Calculated properties

| Formula | Symmetry | Theory | Remark | Result |
|---|---|---|---|---|
| Tl3Sc5 | P6_3/mcm | DFT-r2SCAN | - | formation energy from the elements -0.4 eV atom⁻¹ |
| Nb4C3 | R-3m | r2SCAN, for the best-conducting or the mean polarisation | above a zero of ε1 at 1.16 eV that is too damped to count | energy of the lowest-lying plasmon mode for the most conducting or the mean polarization 22.85 eV |
| LiCl2 | P4_2/mnm | r2SCAN+rVV10 | - | magnetic moment per atom 0.3 μB per atom |
| BaCaPd4 | F-43m | DFT-r2SCAN | - | magnetic moment per atom 0.0 μB per atom |
| Sc2O3 | P-3m1 | DFT-HSE06 | - | magnetic moment per atom 0.0 μB per atom |
| L10 PtFe | - | DFT-r2SCAN | - | shear modulus 89 GPa; modulus of elasticity 234 GPa |
| zircon-type VYO4 | - | r2SCAN+rVV10 | - | frequency of the lowest-lying optic mode at the zone centre 82 cm-1; highest Γ-point phonon frequency including LO–TO splitting 974 cm-1 |
| ScI3 | R-3 | DFT-HSE06 | - | calculated direct band gap 3.29 eV |
| Pd2CaLiH6 | Fm-3m | DFT-PBEsol | - | mass density 4.80 g/cm^3; density of states at the Fermi energy 0.11 per eV per atom |
| Co8S9Cl60 | P2 | DFT-r2SCAN | - | formation energy from the elements -0.5 eV atom⁻¹ |
| Ba2TlTeO6 | I4/m | DFT-r2SCAN | - | V/N 16 Å³/atom |
| C54 NbSi2 | - | r2SCAN+rVV10, for the best-conducting or the mean polarisation | - | energy of the lowest-lying plasmon mode for the most conducting or the mean polarization 20.23 eV |